First-principles data

According to RPBE, interphase-boundary diffusion of Al along the coincidence-matched Cu(111)/Ru(0001) interface (matched at 13:12 surface cells, rotated by 16.1°, Ru strained by -2.7% and -2.7%) (remark: the same calculation in r2SCAN missed its lab check; an idealized interface) has an E_m(Al_Cu–V_Cu) along [1̄01] of 0.71 eV, an E_m(Al_Cu–V_Cu) along [12̄1] of 0.71 eV, an Al interstitial(cy) migration barrier along [1̄01] of 0.36 eV and an Al interstitial(cy) migration barrier along [12̄1] of 0.36 eV.